r2SCAN-L gives Al5N2As3 (#119) (remark: doubtful) an effective mass of electrons of 0.37 m₀. r2SCAN gives In3Al2Ga2P7 (#44) an effective mass of electrons of 0.39 m₀. PBEsol gives Cd2GeTe4 (#82) an effective mass of electrons of 0.07 m₀. v2-sregTM predicts that GaAgBe2Se4 (#121) has an effective mass of electrons of 0.20 m₀. r2SCAN gives Cd2Hg2SnS5 (#44) an effective mass of electrons of 0.19 m₀. PBEsol predicts that RuAsP (#31) has an effective mass of electrons of 0.68 m₀. SCAN gives YCsSe2 (#160) an effective mass of electrons of 0.54 m₀. PBEsol predicts that Sn2ZrC3 (#44) has an effective mass of electrons of 0.33 m₀. HISS gives Hg2Cd4S3Te3 (#8) an effective mass of electrons of 0.12 m₀. r2SCAN-L predicts that HgMg3O4 (#47) has an effective mass of electrons of 0.25 m₀. MVS predicts that HgGaAlS3Se (P1) has an effective mass of electrons of 0.25 m₀. rVV10 predicts that IrSF (#156) has an effective mass of electrons of 1.17 m₀. r2SCAN+D3(BJ) gives NbLaMg2O6 (#146) (remark: doubtful) an effective mass of electrons of 2.77 m₀. HSEsol gives NaAlZrO4 (I-4) an effective mass of electrons of 0.60 m₀. rev-vdW-DF2 predicts that AlLaPAs (#160) (remark: doubtful) has an effective mass of electrons of 0.14 m₀. r2SCAN+SOC gives GaAl4N2P3 (I-4m2) (remark: doubtful: the gap is so narrow that the bands may be inverted) an effective mass of electrons of 0.15 m₀. LDA gives ZnMgGe2O6 (#146) an effective mass of electrons of 0.29 m₀. MGGAC gives CaSrNCl (#160) an effective mass of electrons of 0.57 m₀. r2SCAN gives Ba5Sb2OTe (#123) an effective mass of electrons of 0.27 m₀. HISS predicts that Mg3Ba3AsN2H3 (#146) has an effective mass of electrons of 0.51 m₀. PBEsol predicts that TaLa2NaS4O2 (#1) (remark: doubtful) has an effective mass of electrons of 0.73 m₀. r2SCAN+rVV10 gives InSbGeS4 (#160) an effective mass of electrons of 0.44 m₀. HSE06 gives LiAg3TiSe4 (P-43m) an effective mass of electrons of 1.98 m₀. BLYP gives ZnY2GeO6 (R-3) an effective mass of electrons of 0.47 m₀.